DFT results

| Crystal | Space group | Case | Method | Remark | Result |
|---|---|---|---|---|---|
| MnP-type PtSi | - | aluminum substitutional on platinum, 1/16 substitution | DFT-r2SCAN | - | mean dopant–neighbour distance over the 10 closest atoms 2.663 Å; ΔV/V (per-atom volumes) 0.263 % |
| intermetallic MgCu2Zn10 | P-1 | cobalt substitutional on copper (site 2 of 2), 1/4 substitution | DFT-r2SCAN | - | mean dopant–neighbour distance over the 10 closest atoms 2.495 Å; ΔV/V (per-atom volumes) -0.621 % |
| LaYNi4Ga2 | P-6m2 | Zn substituting for Ni (next to 3 Ga, 1 La, 3 Ni and 3 Y), 1 in 16 | DFT-r2SCAN | doubtful: the result may have an error that comes from the set-up or the analysis | mean dopant–neighbour distance over the 10 closest atoms 2.758 Å |
| NiCuGa4 | Fmmm | Li substituting for Ni, 1 in 4 | DFT-r2SCAN | - | mean dopant–neighbour distance over the 10 closest atoms 2.559 Å; ΔV/V (per-atom volumes) 1.389 % |